Computed values

Compound; Space group; Case; Method; Remark; Result; experiment
ZrO2; P6_3/mmc; -; r2SCAN; -; ΔEf -3.17 eV/atom; ZrO2 (monoclinic, P21/c): formation enthalpy = -1094.3 kJ/mol (298 K)
ZnSc2CrO6; P1; -; r²SCAN+U; -; average volume per atom 11.0 Å^3/atom; -
Ti5Si(11-26) surface; R32; -; r2SCAN; -; surface energy σ 2.25 J/m2; -
FePd6Au; Fm-3m; pair: Au Fe; PET-OMATPES, in a cluster expansion on structures that the potential relaxed and DFT didn't; -; ordering energy from an MLIP-based cluster expansion -37 meV atom⁻¹; -
Cs2IF; P4/nmm; -; diffusion Monte Carlo on cohesion (with LDA's fixed nodes, against r²SCAN); -; change in cohesive energy on going from DFT to diffusion QMC 0.06 eV/atom; -
TiTcO4; I41md; -; HSE06; -; calculated band gap 1.73 eV; -
MoMn3AlAs4; Cm; -; r²SCAN+rVV10; the magnetic order is undecided; "maximum on-site magnetic moment 4.05 μ_B; net magnetization 0.00 T; unsigned degree of spin polarisation at EF 0.00 %; energy change from FM to the most stable non-FM ordering -48 meV per magnetic atom"; -
barium monoferrite (BaFe2S4); -; transition: Néel; r²SCAN linear response; -; "mean-field Néel temperature T_N from linear-response theory 2170 K; Curie-Weiss temperature from linear response -2499 K; width of the magnon spectrum calculated by linear response 262 meV; spin-wave speed c from linear-response exchange parameters 111.1 km/s"; -
AgBi2GaO5; P4/nmm; -; r²SCAN+rVV10; -; total magnetic moment per atom 0.00 μB/atom; -
Tc5RuSb; P21/m; -; r2SCAN; -; ΔEf 0.04 eV/atom; -
CoMnSe3; P1; -; r²SCAN+rVV10; -; "ρ 6.28 g/cm^3; ΔE vs. competing phases 67 meV atom⁻¹; energy of cohesion 3.83 eV/atom; DOS(EF) 0.11 per eV per atom"; -
LaAlO3; R-3; -; r2SCAN; -; calculated band gap 4.56 eV; LaAlO3 (perovskite, R-3c): band gap = 5.6 eV